Crystal, Symmetry, Method, Remark, Lowest optical phonon frequency at Γ (imaginary shown as negative) [cm^-1]
Ni3Sb, I4/mmm, DFT-PBEsol, -, 100.7
Zr3O2, R-3c, DFT-PBEsol, -, 145.7
AgBiSF2, Cmcm, DFT-PBEsol, -, 33.55
Ca2ZnO3, Cmc21, DFT-PBEsol, -, 122.7
MgLa2SiO6, I4/m, DFT-PBEsol, doubtful: two programs disagree under PBEsol, -37.18
HfZrCoSi2, C2/m, PET-OMat-S (machine-learned potential), -, 98.81
TaNb2C2, R-3m, DFT-PBEsol, -, 133.2
Sc2BiSbO8, Cmmm, SevenNet-0 (machine-learned potential), -, 99.32
RhPdAs, P4/nmm, PET-OMat-S (machine-learned potential), -, 55.62
Sc3CuO, Cmcm, MACE-MPA-0 (machine-learned potential), -, 78.77
ZrIr2Si, Cmcm, DFT-PBEsol, -, 89.25
CdZn4Se2Te3, R3m, Stillinger-Weber (force field), -, 33.09